With r2SCAN+rVV10, we obtain for Sr5P3H(11-22) (space group P63/mcm, No. 193) a surface formation energy of 0.85 J m⁻².
With r2SCAN+rVV10, we obtain for the (10-11) surface of Sb3AsO6 (space group R-3m) a surface formation energy of 0.19 J m⁻².
With r2SCAN, we obtain for the (01-12) surface of CaGa2Al2Ti5N10 (space group P3m1) a surface formation energy of 1.99 J m⁻².
With r2SCAN+rVV10, we obtain for the (103) surface of CsAu2 (space group Immm) a surface formation energy of 0.47 J m⁻².
With r2SCAN, we obtain for Na2CaCrRe2B9P15(001) (space group Cm, No. 8) (treated as non-magnetic) (remark: may be polar) a surface formation energy of 1.82 J m⁻².
Calculations on La2NiIr3(11-23) (space group R-3m, No. 166) (treated as non-magnetic) with r2SCAN yield a surface formation energy of 1.54 J m⁻².
With r2SCAN, we obtain for the (010) surface of MoPt2 (space group Immm) a surface formation energy of 2.50 J m⁻².
Calculations on cristobalite-like GeSe2(110) (space group I-42d, No. 122) with r2SCAN+rVV10 yield a surface formation energy of 0.48 J m⁻².
Calculations on Sr6CaY2O9(2-1-12) (space group P-31m, No. 162) with r2SCAN+rVV10 yield a surface formation energy of 0.63 J m⁻².
Calculations on the (20-1) surface of WO3 (space group C2) with r2SCAN yield a surface formation energy of 0.53 J m⁻².
With r2SCAN, we obtain for Ac2Rh3PdGe4(113) (space group P-4m2, No. 115) a surface formation energy of 1.09 J m⁻².
Calculations on MgAgAl(110) (space group Cmcm, No. 63) (alt. termination) with r2SCAN yield a surface formation energy of 0.99 J m⁻².
With r2SCAN+rVV10, we obtain for the (010) surface of Cs3InBiAs (space group Ima2) a surface formation energy of 0.17 J m⁻².
With r2SCAN+rVV10, we obtain for NaIrSe2(10-14) (space group R-3m, No. 166) a surface formation energy of 0.77 J m⁻².
Calculations on the (102) surface of MnCo2Ga4 (space group P4/mmm) with r2SCAN yield a surface formation energy of 1.64 J m⁻².
With r2SCAN, we obtain for Mg2Mn2Al4Mo3O16(10-12) (space group P63mc, No. 186) (remark: may be polar) a surface formation energy of 1.54 J m⁻².
With r2SCAN, we obtain for the (001) surface of AgCu2Sc3Se6 (space group C2/m) a surface formation energy of 0.36 J m⁻².
With r2SCAN, we obtain for Ta2H3(101) (space group Fdd2, No. 43) a surface formation energy of 0.76 J m⁻².
Calculations on La3Ga3Al2SnO14(20-21) (space group P321, No. 150) with r2SCAN yield a surface formation energy of 1.32 J m⁻².
Calculations on Hg2In4Pb3(10-10) (space group P-3m1, No. 164) with r2SCAN (remark: perhaps lowered by a distortion) yield a surface formation energy of 0.37 J m⁻².
Calculations on Er2HfS5(151) (space group C2/m, No. 12) with r2SCAN+rVV10 yield a surface formation energy of 0.65 J m⁻².
Calculations on Li2SiAs2(121) (space group Fdd2, No. 43) with r2SCAN yield a surface formation energy of 0.69 J m⁻².
With r2SCAN+rVV10, we obtain for the (010) surface of BiRhSe (space group Pbca) a surface formation energy of 1.04 J m⁻².
With r2SCAN+U, we obtain for Tl2Ni2O7(001) (space group C2, No. 5) (treated as non-magnetic) a surface formation energy of 1.39 J m⁻².